DFT results

We ran learned potential, on a structure that it relaxed and DFT didn't on Ti3Cd2Al(001) surface (#99) (slab: large) and found that its adsorption energy of H by a learned potential, on a structure that it relaxed and DFT didn't is -0.38 eV, its adsorption energy of N by a learned potential, on a structure that it relaxed and DFT didn't is -1.02 eV and its adsorption energy of H less that of N by a learned potential, on a structure that it relaxed and DFT didn't is 0.65 eV.
When Ba2PdGa (#11) is calculated with r2SCAN meta-GGA, the shear modulus is 6 GPa and the Young's modulus is 17 GPa.
When In3Se3S (#164) is calculated with HSE06 hybrid DFT, the calculated band gap is 0.60 eV.
We ran r2SCAN meta-GGA on Ga2S3(100) surface (#44) and found that its surface energy is 0.44 J/m2.